First-principles data

formula, symmetry, method, result
rhombohedral TeCl3F3, No. 160, r2SCAN+D4, D_calc 2.80 g/cc
arsenopyrite-type FeAsSe, -, r2SCAN, cell volume per atom 15.8 Å³/atom
tetragonal BaSeO4 (barium selenate), No. 88, "PBEsol, quasi-harmonic to first order", "PBEsol coefficient of linear thermal expansion (CLTE) at 300 K, averaged over the three axes 13.4 10⁻⁶/K; DFT-PBEsol average linear TEC in the range 300–1000 K 14.4 10⁻⁶/K; thermodynamic Gruneisen parameter γth from PBEsol at T = 300 K 1.25; thermal pressure coefficient αK_T at 300 K (PBEsol) 2.55 MPa/K"
monoclinic InSb2S4Cl, No. 12, "an independent-particle absorption spectrum (r2SCAN+rVV10, shifted to HSE06's gap)", theoretical maximum solar cell efficiency for a film 100 nm thick 8.8 %; optical birefringence at 589 nm 0.293; real part of the complex refractive index at 589 nm 3.47; calculated absorption onset offset E_onset − Eg 0.38 eV
orthorhombic Os2ThSiC, No. 63, "r2SCAN, from the optical spectrum", free-carrier plasma energy 3.01 eV
rhombohedral CsTaB2O6, No. 166, HSE06, formation energy -2.66 eV per atom
Sn3Sb2Te3, P4/mmm, "a learned potential, harmonic, on a structure that the potential relaxed and DFT didn't", "lowest Γ-point optical phonon frequency from a machine-learned potential (negative if imaginary) -118 cm^-1; ω_max(Γ) (MLIP, no LO-TO splitting) 119 cm^-1; MLIP-predicted frequency of the softest cell-doubling mode (negative for an unstable mode) -113 cm^-1; largest imaginary phonon frequency from a machine-learning potential (given as negative, 0 if none) -118 cm^-1; MLIP maximum phonon frequency 147 cm^-1"
half-Heusler PtMgSb, -, r2SCAN+rVV10, cell volume per atom 20.6 Å³/atom